Calculated properties

- Rh₃In(100) slab [I4/mmm], 5.9 Å thick film: rev-vdW-DF2 density of states N(E) averaged over approximately EF ± 0.2 eV 1.333 states/eV per atom
- La₃BiS₂(112̄0) slab [P3̄m1], 4.3 Å thick film: r2SCAN ⟨dNN⟩ 2.831 angstrom, extent of the slab's atomic coordinates along the surface normal 3.236 angstrom, shortest interatomic distance 2.742 angstrom
- Co₃Rh₂PtNi₂ [Cm]: HSE06 theoretical E_gap 0.00 eV
- In₂Al₃P₃As₂ [Imm2]: MACE-MPA-0 (machine-learned potential) formation energy -0.42 eV atom⁻¹